At the PBEsol level, AlScGaIn3P6 (C2) shows a strong-absorption onset (α = 10 μm⁻¹) of 2.165 eV, a reflectivity R(λ = 589 nm) of 38.72 %, a refractive index n (λ = 589 nm) of 4.259, an Im(ñ) at 589 nm of 0.380, a refractive index n (λ = 193 nm) of 1.333 and an Im(ñ) at 193 nm of 2.358.

According to evGW0@PBEsol, neutral antisite Ag on the As sublattice (AgAs) in AgCaAsO4 (I-4) (periodic cell with 28 atoms) has a calculated electronic gap between occupied and empty levels of 1.679 eV.

According to PBEsol, Al3Cu2Co (P3m1) has a formation enthalpy of -0.13 eV per atom.

According to r2SCAN, Cu5Pd2Rh (100) (I4/mmm) (5.7 Å slab) has an electronic density of states near the Fermi level (within about 0.2 eV) of 0.897 states/eV per atom.

According to PBEsol, a Sc-on-Ge substitution (ScGe) in scheelite-type zirconium orthogermanate (1 out of 8) has a net spin magnetization integrated over the cell of 0.998 Bohr magnetons and a largest atomic spin magnetic moment of 0.089 Bohr magnetons.

At the PBEsol level, W2Ca3N6 (I4/mmm) shows a volume per atom of 13.3 Å3/atom.

According to r2SCAN, TaNbNi2Si2 (Pmn21) has an electronic density of states near the Fermi level (within about 0.4 eV) of 0.562 states/eV per atom, a G_VRH of 106.1 GPa, a Young's modulus E in the Hill approximation of 275.9 GPa, an enthalpy of mixing ΔH_mix from the Pnma end members NbNiSi and TaNiSi of -0.915 meV/atom, a Hill-averaged Poisson ratio of 0.300 and a longitudinal wave speed c_L in a polycrystal of 6.317 km/s.

At the r2SCAN level, InAgAu (I4mm) shows an electronic density of states near the Fermi level (within about 0.4 eV) of 0.310 states/eV per atom.

According to PBEsol+U, MgCrP2O7 (C2) has a largest atomic spin magnetic moment of 3.844 Bohr magnetons.

At the WC level, ordered Mo0.5W0.5Au2 (Amm2) (remark: doubtful: it includes the strain energy of another functional's geometry) shows an enthalpy of mixing ΔH_mix from the Cmcm end members MoAu2 and WAu2 of -1.708 meV/atom.

According to MACE-MPA-0 (machine-learned potential), a H-on-O substitution (HO) (1-fold site) in trisilver arsenate (Ag3AsO4) (R3c) (1 out of 16) has a ΔE_sub of 2.28 eV.

According to r²SCAN+D3(BJ), Ga2AlTl3Se4Te2 (Cm) has a formation enthalpy of -0.40 eV per atom.